According to r2SCAN+rVV10, orthorhombic Ba2RbSb5 [Cmc21] has a modulus of rigidity of 14 GPa and an elastic modulus of 35 GPa. At the r2SCAN+U level, triclinic Cr8Sc7NiTe8O48 [P-1] (remark: the magnetic order is undecided) shows a total magnetic moment per atom of 0.1 μ_B/atom.